MoB (I41/amd), (1 1 0) facet; r2SCAN; surface energy 2.80 J/m²
Cs2RbGaOS2 (P21/c); r2SCAN; shear modulus 9 GPa; Young's modulus 24 GPa